Computed values

Q: What does r2SCAN+U give for MnPdAsO6 (C2/c) (remark: elastically unstable)?
A: The stiffness coefficient c11 is 386 GPa, the stiffness coefficient c12 is 141 GPa, the stiffness coefficient c13 is 99.9 GPa, the stiffness coefficient c22 is 347 GPa, the stiffness coefficient c23 is 100 GPa and the stiffness coefficient c33 is 216 GPa.

Task: estimate the r2SCAN meta-GGA result for Nb4CoRu5 (C2/m).
Answer: stiffness coefficient c46 -5.6 GPa

Task: estimate the r2SCAN meta-GGA result for Pd8AlSi2 (C2/m).
Answer: stiffness coefficient c46 0.6 GPa

Q: What does r2SCAN+U give for BaMoAsO6 (P312)?
A: The stiffness coefficient c11 is 237 GPa, the stiffness coefficient c12 is 126 GPa, the stiffness coefficient c13 is 50.2 GPa, the stiffness coefficient c33 is 110 GPa, the stiffness coefficient c44 is 32.4 GPa and the stiffness coefficient c15 is 18.7 GPa.

Q: What does r2SCAN+rVV10 give for BaSb2 (P21/m)?
A: The stiffness coefficient c44 is 25.4 GPa, the stiffness coefficient c55 is 14.2 GPa, the stiffness coefficient c66 is 30.8 GPa, the stiffness coefficient c15 is -4.0 GPa, the stiffness coefficient c25 is 2.8 GPa and the stiffness coefficient c35 is -2.7 GPa.

Task: estimate the r2SCAN meta-GGA result for Ni5AuGa4 (P4/mmm).
Answer: stiffness coefficient c11 199 GPa, stiffness coefficient c12 167 GPa, stiffness coefficient c13 168 GPa, stiffness coefficient c33 198 GPa, stiffness coefficient c44 97.0 GPa and stiffness coefficient c66 92.3 GPa

Task: estimate the r2SCAN meta-GGA result for CrPd9Sn2 (P4/mmm).
Answer: stiffness coefficient c11 206 GPa, stiffness coefficient c12 151 GPa, stiffness coefficient c13 142 GPa, stiffness coefficient c33 214 GPa, stiffness coefficient c44 75.1 GPa and stiffness coefficient c66 74.7 GPa

Q: What does r2SCAN+rVV10 give for C11H14BrNO3S (P-1)?
A: The stiffness coefficient c45 is 0.8 GPa, the stiffness coefficient c46 is 2.4 GPa and the stiffness coefficient c56 is 1.0 GPa.

Q: What does r2SCAN meta-GGA give for Ir3Cu (R-3m)?
A: The stiffness coefficient c11 is 613 GPa, the stiffness coefficient c12 is 191 GPa, the stiffness coefficient c13 is 167 GPa, the stiffness coefficient c33 is 539 GPa, the stiffness coefficient c44 is 126 GPa and the stiffness coefficient c14 is 35.0 GPa.

Task: estimate the r2SCAN meta-GGA result for ErNiAl (P-62m).
Answer: stiffness coefficient c11 145 GPa, stiffness coefficient c12 69.5 GPa, stiffness coefficient c13 97.1 GPa, stiffness coefficient c33 126 GPa and stiffness coefficient c44 65.5 GPa

Task: estimate the r2SCAN meta-GGA result for BaZn3(BO3)2F2 (P-3).
Answer: stiffness coefficient c11 248 GPa, stiffness coefficient c12 114 GPa, stiffness coefficient c13 42.9 GPa, stiffness coefficient c33 90.7 GPa, stiffness coefficient c44 32.6 GPa and stiffness coefficient c14 -6.5 GPa

Q: What does r2SCAN+U give for Co2(AsO4)Cl (P21/m)?
A: The stiffness coefficient c44 is 25.1 GPa, the stiffness coefficient c55 is 37.0 GPa, the stiffness coefficient c66 is 43.4 GPa, the stiffness coefficient c15 is 13.5 GPa, the stiffness coefficient c25 is 11.0 GPa and the stiffness coefficient c35 is 17.1 GPa.

Task: estimate the r2SCAN+rVV10 result for Bi14PdBr16 (P-1).
Answer: stiffness coefficient c45 1.9 GPa, stiffness coefficient c46 -0.6 GPa and stiffness coefficient c56 -1.3 GPa

Task: estimate the r2SCAN meta-GGA result for DySnGe (Cmcm).
Answer: stiffness coefficient c11 139 GPa, stiffness coefficient c12 50.0 GPa, stiffness coefficient c13 62.0 GPa, stiffness coefficient c22 85.6 GPa, stiffness coefficient c23 42.9 GPa and stiffness coefficient c33 143 GPa

Task: estimate the r2SCAN meta-GGA result for Au2P3 (C2/m).
Answer: stiffness coefficient c11 217 GPa, stiffness coefficient c12 54.7 GPa, stiffness coefficient c13 65.0 GPa, stiffness coefficient c22 173 GPa, stiffness coefficient c23 81.9 GPa and stiffness coefficient c33 108 GPa

Task: estimate the r2SCAN meta-GGA result for RhInSn3 (C2/m).
Answer: stiffness coefficient c44 31.4 GPa, stiffness coefficient c55 44.2 GPa, stiffness coefficient c66 22.3 GPa, stiffness coefficient c15 5.0 GPa, stiffness coefficient c25 -4.7 GPa and stiffness coefficient c35 -7.2 GPa

Q: What does r2SCAN meta-GGA give for Ca2Au3Ga (Cm)?
A: The stiffness coefficient c11 is 95.3 GPa, the stiffness coefficient c12 is 71.8 GPa, the stiffness coefficient c13 is 50.7 GPa, the stiffness coefficient c22 is 115 GPa, the stiffness coefficient c23 is 67.9 GPa and the stiffness coefficient c33 is 89.8 GPa.

Task: estimate the r2SCAN meta-GGA result for Y5Ru3Ga2 (I213).
Answer: stiffness coefficient c11 137 GPa, stiffness coefficient c12 64.6 GPa and stiffness coefficient c44 37.2 GPa

Task: estimate the r2SCAN meta-GGA result for Ag3VS4 (Pmn21).
Answer: stiffness coefficient c11 63.0 GPa, stiffness coefficient c12 46.8 GPa, stiffness coefficient c13 53.5 GPa, stiffness coefficient c22 66.4 GPa, stiffness coefficient c23 54.7 GPa and stiffness coefficient c33 99.4 GPa

Task: estimate the r2SCAN+U result for Co2FeF8 (Fmm2).
Answer: stiffness coefficient c44 16.4 GPa, stiffness coefficient c55 54.5 GPa and stiffness coefficient c66 35.4 GPa

Q: What does r2SCAN meta-GGA give for Ti6Bi2N (P-3m1)?
A: The stiffness coefficient c11 is 164 GPa, the stiffness coefficient c12 is 84.4 GPa, the stiffness coefficient c13 is 80.3 GPa, the stiffness coefficient c33 is 211 GPa, the stiffness coefficient c44 is 33.6 GPa and the stiffness coefficient c14 is -10.5 GPa.

Task: estimate the r2SCAN meta-GGA result for Sr8Rh2Pd (P-1).
Answer: stiffness coefficient c45 0.8 GPa, stiffness coefficient c46 0.1 GPa and stiffness coefficient c56 -1.3 GPa

Q: What does r2SCAN+U give for Y2ZnCrO6 (P-1)?
A: The stiffness coefficient c11 is 202 GPa, the stiffness coefficient c12 is 145 GPa, the stiffness coefficient c13 is 133 GPa, the stiffness coefficient c22 is 234 GPa, the stiffness coefficient c23 is 133 GPa and the stiffness coefficient c33 is 314 GPa.

Task: estimate the r2SCAN meta-GGA result for HgPdP2O7 (C2/c).
Answer: stiffness coefficient c11 102 GPa, stiffness coefficient c12 31.6 GPa, stiffness coefficient c13 52.1 GPa, stiffness coefficient c22 44.4 GPa, stiffness coefficient c23 49.7 GPa and stiffness coefficient c33 88.8 GPa

Q: What does r2SCAN+rVV10 give for Ag2OF3 (P-1)?
A: The stiffness coefficient c45 is -2.2 GPa, the stiffness coefficient c46 is 0.1 GPa and the stiffness coefficient c56 is 3.0 GPa.

Q: What does r2SCAN meta-GGA give for AgCrHfS4 (P2/m)?
A: The stiffness coefficient c46 is 3.7 GPa.

Q: What does r2SCAN+U give for double perovskite Bi2FeCrO6?
A: The stiffness coefficient c15 is 5.2 GPa.

Task: estimate the r2SCAN meta-GGA result for Na2Zn(SeO4)2·2H2O (P-1).
Answer: stiffness coefficient c11 99.5 GPa, stiffness coefficient c12 34.2 GPa, stiffness coefficient c13 26.2 GPa, stiffness coefficient c22 84.6 GPa, stiffness coefficient c23 30.2 GPa and stiffness coefficient c33 83.6 GPa

Q: What does r2SCAN meta-GGA give for Ba2HoRuO6 (Fm-3m)?
A: The stiffness coefficient c11 is 310 GPa, the stiffness coefficient c12 is 74.3 GPa and the stiffness coefficient c44 is 71.5 GPa.

Task: estimate the r2SCAN meta-GGA result for W2Ir2PtB5 (Imm2).
Answer: stiffness coefficient c11 540 GPa, stiffness coefficient c12 193 GPa, stiffness coefficient c13 169 GPa, stiffness coefficient c22 616 GPa, stiffness coefficient c23 215 GPa and stiffness coefficient c33 476 GPa

Q: What does r2SCAN+rVV10 give for AsI3 (R-3)?
A: The stiffness coefficient c11 is 28.4 GPa, the stiffness coefficient c12 is 4.4 GPa, the stiffness coefficient c13 is 1.7 GPa, the stiffness coefficient c33 is 15.4 GPa, the stiffness coefficient c44 is 7.5 GPa and the stiffness coefficient c14 is -0.8 GPa.

Q: What does r2SCAN+U+rVV10 give for FrTiBr3 (C2/m)?
A: The stiffness coefficient c44 is 4.9 GPa, the stiffness coefficient c55 is 5.0 GPa, the stiffness coefficient c66 is 10.6 GPa, the stiffness coefficient c15 is -0.2 GPa, the stiffness coefficient c25 is 0.1 GPa and the stiffness coefficient c35 is 0.4 GPa.